{"compound": "clean W(110) vs. amorphous SiO2 with 4.1 OH/nm²", "system": "initial uptake of tetrakis(ethylmethylamido)hafnium after the inhibitor butanal (100 Pa; a full layer wherever it stays), precursor at 10 Pa", "method": "transition-state theory on r2SCAN+rVV10 (no better than guessing on published processes)", "remark": "this method missed its lab check on sticking probabilities; first steps on ideal surfaces, not a film's selectivity; one patch of a glass that a learned potential made; the slab has a lower form; this approach missed its lab check on selectivity; uptake on SiO2 may be too high; uptake on W(110) may be too high", "log10 of the uptake rate on W(110) over that on SiO2 (150 °C)": -25.1, "log10 of the uptake rate on W(110) over that on SiO2 (250 °C)": -22.4, "log10 of the uptake rate on W(110) over that on SiO2 (350 °C)": -20.6}